First-principles data

When barium fluoride (110) [Fm-3m]/titanium aluminide (001) [P4/mmm] is calculated with r2SCAN+rVV10 (remark: this method missed its lab check), the electronic permittivity of the film along the normal is 2.34.

We ran r2SCAN+rVV10 on Pmc21 ScAlN2(110) on Fm-3m Cu(110) (remark: this method missed its lab check) and found that its electronic permittivity of the film along the normal is 5.37.